First-principles data

Formula & Symmetry & experiment & Method & Remark & Result \\
\hline
Sr2HfPbO6 & Fm-3m & - & r²SCAN & - & crystallographic density D$_{x}$ 7.530 g/cm³; avg. NN distance r$_{NN}$ 2.235 Å; lattice constant a 8.337 Å; average distance from the Pb site to its 6 nearest neighbors 2.121 Å \\
barium hydride & No. 225 & BaH2 (Pnma): density 4.21 g/cm³ (298 K) & PBEsol & - & crystallographic density D$_{x}$ 3.749 g/cm³; avg. NN distance r$_{NN}$ 2.716 Å; lattice constant a 6.273 Å; shortest Ba nearest-neighbor distance 2.716 Å \\
MgCoO2 & P3m1 & - & PBE & not the ground state & crystallographic density D$_{x}$ 3.975 g/cm³; avg. NN distance r$_{NN}$ 1.981 Å; lattice constant a 3.275 Å; c-axis lattice parameter 5.182 Å; average distance from the Co site to its 4 nearest neighbors 1.992 Å \\
Au$_{2}$ZnSnS$_{4}$ & No. 121 & - & r²SCAN & - & crystallographic density D$_{x}$ 6.489 g/cm³; avg. NN distance r$_{NN}$ 2.405 Å; lattice constant a 5.534 Å; c-axis lattice parameter 11.80 Å; average distance from the S site to its 4 nearest neighbors 2.452 Å \\
SnCdO$_{2}$ & No. 129 & - & rev-vdW-DF2 & - & crystallographic density D$_{x}$ 6.640 g/cm³; avg. NN distance r$_{NN}$ 2.241 Å; lattice constant a 4.053 Å; c-axis lattice parameter 8.011 Å; average distance from the Cd site to its 4 nearest neighbors 2.223 Å \\
Hg$_{2}$PCl & No. 156 & - & PBEsol & - & crystallographic density D$_{x}$ 6.949 g/cm³; avg. NN distance r$_{NN}$ 2.537 Å; lattice constant a 4.280 Å; c-axis lattice parameter 7.043 Å; average first-shell bond length around the Hg site 2.613 Å \\
CdSb & P63/mmc & CdSb (orthorhombic, Pbca): density 6.92 g/cm³ & PBE & - & crystallographic density D$_{x}$ 6.957 g/cm³; avg. NN distance r$_{NN}$ 3.058 Å; lattice constant a 4.598 Å; c-axis lattice parameter 6.106 Å; shortest Cd nearest-neighbor distance 3.053 Å \\
Hf$_{5}$NbN$_{6}$ & No. 164 & - & r²SCAN & - & crystallographic density D$_{x}$ 13.02 g/cm³; avg. NN distance r$_{NN}$ 2.237 Å; lattice constant a 3.178 Å; c-axis lattice parameter 15.59 Å; average distance from the Hf site to its 6 nearest neighbors 2.245 Å \\